| formula | space group | case | theory | remark | result |
|---|---|---|---|---|---|
| CH$_3$NH(a) → CH$_2$NH(a) + H(a) on TiN(100)-N/Ti | - | - | rev-vdW-DF2 | this method missed its lab check; the top lies below the separated reactants or products | E$_a$ from the adsorbed reactant 0.99 eV |
| solid In(py)Br3 | - | molecular solid, Pbca (No. 61), 8 formula units per unit cell | rev-vdW-DF2 | this method missed its lab check on differences between like compounds; probably too high, as the crystal has no thermal expansion or disorder; the crystal's structure is less sure, from a coarse mesh; a very soft mode may overstate the entropy and pressure | molar entropy of sublimation at T = 298 K and p = 1 bar 205 J/(mol K) |
| amorphous InGaZnO4 (cooled at 270 K/ps) | - | O atom (bonded to 1 Ga and 3 Zn; 3.88 Å from the defect) at an O vacancy holding one H (charge +1; as H on metal; the missing O was bonded to 1 In, 1 Ga and 2 Zn; nearest metals Ga at 1.9 Å, Zn at 2.0 Å, In at 2.1 Å, Zn at 2.6 Å and Ga at 3.5 Å) | r2SCAN | not checked against measurements; a learned potential made the glass; without the cell's charged background, about 0.2 eV higher per unit of positive charge; with the core hole its sign may differ | O 1s binding energy shift in the initial-state approximation, relative to the O mean in the pristine film -0.15 eV; defect-induced initial-state shift in the O 1s binding energy of the same atom -0.05 eV |
| gallium antimonide-I | - | interstitial boron (B$_\text{i}$), best-case growth conditions for incorporation, μ_B = 0 eV with the elemental standard state as zero | r2SCAN+rVV10 with HSE06 band edges | an unsure finite-size correction; a lower state may be missing; not checked against measurements | formation energy (charge -1, Fermi level at VBM) 4.35 eV |
| neutral Ru atom interacting with a neutral Hg atom in vacuum | - | unrestricted formalism, lowest electronic state obtained | scalar-relativistic ωB97M-V | unlike r2SCAN's | excess of α over β electrons at an interatomic distance of 1.4 Å 0.00; excess of α over β electrons at an interatomic distance of 1.5 Å 0.00; excess of α over β electrons at an interatomic distance of 1.6 Å 0.00; excess of α over β electrons at an interatomic distance of 2.2 Å 2; excess of α over β electrons at an interatomic distance of 2.4 Å 2 |
| Ge-doped InP (F-43m, 3.1×10²⁰ cm⁻³, 1.56% of P sites substituted) | - | ordered neutral dopants, r2SCAN+rVV10 lattice parameters of the pristine host, spin-orbit coupling neglected | TASK on r2SCAN geometries | not checked against measurements; its carriers are neither clearly free nor bound; the valence band edge is ill-defined | calculated mean in-gap impurity-band position ⟨E$_{IB}$⟩ − E$_{VBM}$ 0.05 eV; calculated lower edge of the in-gap impurity band relative to the VBM 0.00 eV; calculated high-energy edge of the impurity band in the forbidden gap, measured from the top of the valence band 0.14 eV; in-gap impurity band filling 72 %; Ge character of the in-gap impurity band 13 %; degree of localisation of the in-gap impurity band on the atoms neighbouring Ge 12 % |
| free-standing (100) slab of polar orthorhombic (Pca21) Hf$_{0.5}$Zr$_{0.5}$O$_2$ with 6 cation layers | - | P ∥ c, alt. Hf/Zr planes, O swapped for 2 F on both sides, 2× per side per 26 Å² | r2SCAN+rVV10 | not checked against measurements; the k-mesh can miss a band edge | ionisation energy of the positively polarised face 9.46 eV; ionisation potential at the negatively polarised face 9.57 eV; E$_{ea}$ (positively polarised face) 4.92 eV; E$_{vac}$ − E$_{CBM}$ at the negative polar face 5.03 eV; calculated band gap (counting any surface states) 4.5 eV |
| the bcc Mo(110) / 4 atomic planes of fcc Rh(111) / bcc Mo(110) junction | - | listed from the bottom up, matched at 5:6:5 surface cells, strained by up to 2.8%, each crystal's close-packed rows turned from the last one's by 19° then 19° | r2SCAN | an idealized interface | lower molybdenum net Bader charge per unit area 4.2 e/nm²; areal Bader charge density of the Rh -8.3 e/nm²; σ$_{Bader}$(Mo, top) 4.2 e/nm² |
| initially bare α-MoO3(010), after adsorbing 1.5 HF per nm² | - | reaction HF(g) → HF(surface, split or whole), 1.29 nm² cell | RPA@PBEsol//r2SCAN+rVV10 | not checked against measurements; the slab may be too thin | mean energy change of the reaction on going from zero to this coverage -0.23 eV |
| Si$_{28}$B$_{24}$N$_{54}$C$_8$H$_{10}$ model of amorphous SiBCN with 8 at.% hydrogen | - | reaction Si-N + NH3 → Si-NH2 + H-N of one molecule with one Si-N bond, one site selected as typical, initial bond length 1.67 Å, attacked Si linked to 3 N and 1 C, leaving-group N to 3 Si at 124° and 140° to the bond being broken | rev-vdW-DF2 on r2SCAN+rVV10 geometries | not checked against measurements; the glass is a bond-switching model; this glass's gap and easiest reactions may be those of defects | pre-reactive complex energy relative to the separated reactants (free molecule and empty glass) 2.73 eV |
| BN (boron nitride) | #216 | hydrogen dopant on a nitrogen site (HN), charge state -2, off-site H (interstitial–vacancy-like), free-carrier scattering neglected, defect concentration 1×10²⁰ cm⁻³ | HSE06 (partly with r2SCAN force constants) + T-matrix and Boltzmann transport | the same calculation in r2SCAN missed its lab check on dopants that give free carriers; from a small supercell, whose images affect the defect strongly | κ$_L$ (300 K, defect mass perturbation only) 790 W/mK |
| interface between Ti-terminated rocksalt TiN(111) and fcc Cu(111) | - | sequence from the lowest layer up, 9:13 near-coincidence of surface cells, strains within 0.8%, 14° rotation between one crystal's close-packed rows and the next's | PBEsol | the same calculation in r2SCAN missed its lab check; an idealized interface | work of adhesion of Cu on TiN 3.91 J m-2 |